DFT results

Mn-Co-Zn compound MnCoZn$_{2}$ in No. 47 | PBEsol | density of states within about 0.4 eV of the Fermi energy: 0.721 states/eV per atom | degree of spin polarisation around E$_{F}$: -50.73 % | largest local spin magnetic moment μ$_{spin}$: 2.982 μ_B
CaOCl in C2/m, sheet, 3 layers | r2SCAN+D3(BJ)-ATM | electron affinity (EA): 4.23 eV
Ta$_{2}$AlO$_{6}$ (tantalum aluminum oxide) in No. 136, (001) slab, slab thickness = 17.9 Å | r²SCAN | electron affinity (EA): 3.99 eV
Ba$_{2}$CaAl$_{2}$P$_{4}$ (barium calcium aluminum phosphide) in No. 2, Sc$_\text{Ca}$, sublattice concentration 1/4 | HSE06 | energy of substitution: 0.03 eV
Be$_{2}$H$_{3}$BO$_{5}$ in No. 1, free-standing 2D crystal, 2-layer slab | MACE-MPA-0+D3(BJ) (machine-learned potential) | cleavage energy: 2.32 J/m²
TiCo$_{4}$Ge$_{6}$ (titanium cobalt germanide), (100) slab, approximately 9 Å thick, indexed in the ordered unit cell, with Pd on the outermost Co sites | r²SCAN | density of states within about 0.2 eV of the Fermi energy: 0.589 states/eV per atom
Y-Ir-Pt-Al compound Y$_{2}$IrPt$_{3}$Al$_{4}$ in No. 115, Ta$_\text{Y}$, sublattice concentration 1/8 | PBEsol | energy of substitution: 3.18 eV
PtS$_{2}$Cl$_{2}$ in No. 12, free-standing 2D crystal, 3-layer slab | TASK | ionization potential: 7.14 eV
Ni-Ag-Cu-Sn compound Ni$_{4}$AgCu$_{4}$Sn$_{3}$ in No. 8, Al$_\text{Sn}$ (next to 2 Ag, 6 Cu and 4 Ni), sublattice concentration 1/9 | HSE06 | energy of substitution: -0.71 eV
Cs2MoOCl5 in I4mm, (100) surface, 10.7 Å film | MACE-MPA-0 (machine-learned potential) | surface energy: 0.07 J/m²
La-Rh-Co compound La$_{8}$Rh$_{5}$Co in No. 82 | PBEsol+DMFT | largest local d moment surviving at long times in the paramagnet: 0.186 μ_B | largest instantaneous d-shell moment m$_{inst}$: 1.419 μ_B
LiAlSe2 in Pna2_1, No. 33, (010) slab, 16.5 Å thin film | HSE06 | surface energy: 0.47 J/m²